Within LAK ΔSCF on r2SCAN geometries, a Zn atom (with a share of the trapped electrons; neighbours O at 1.91 and 1.99 Å; nearest metal Ga at 2.35 Å; 4.66 Å from the defect) at interstitial H (charge -1; as a hydroxyl; nearest metals Ga at 2.5 Å, Zn at 2.6 Å, Zn at 2.7 Å, Ga at 2.7 Å and Ga at 3.6 Å) in a-GaZnO (Ga:Zn = 1:1) (remark: not checked against measurements; a learned potential made the glass; metals trap two of the electrons; includes a lasting rearrangement of the glass; without the cell's charged background, about 0.2 eV higher per unit of positive charge) is found to have a zinc 2p core-level binding energy minus its mean value in the film without defects of 0.10 eV. Within HSE06 ΔSCF on r2SCAN geometries, a Zn atom (neighbours O at 1.91, 2.02 and 2.03 Å; H at 1.70 Å; nearest metal Zn at 2.79 Å; 1.7 Å from the defect) at an O vacancy holding two H (charge 0; as two H on metals; the missing O was bonded to 1 Ga and 3 Zn; nearest metals Ga at 1.8 Å, Zn at 2.0 Å, Zn at 2.7 Å, Zn at 2.8 Å and Zn at 3.1 Å) in amorphous Ga-Zn oxide (Ga:Zn = 1:5) (remark: not checked against measurements; a learned potential made the glass) is found to have a zinc 2p core-level binding energy minus its mean value in the film without defects of 0.08 eV. Within PBEsol ΔSCF on HSE06 geometries, a Zn atom (bonded to 3 O at 1.89 to 1.96 Å; 2.5 Å from the defect's centre; 3.1 Å into the amorphous InGaZn4O7 from the interface) at an O vacancy (charge +2; 2.2 Å into the amorphous InGaZn4O7 from the interface) in a stack of a-Al2O3 on a-InGaZn4O7 (remark: atoms' shifts narrowly missed their lab check; one small model of the interface) is found to have a change in the same atom's Zn 2p binding energy on introducing the defect of 1.21 eV, an initial-state contribution to the Zn 2p core-level shift relative to the same atom without the defect of 1.44 eV and a ΔEB^final(Zn 2p), screening term only, vs. the same atom without the defect of -0.23 eV.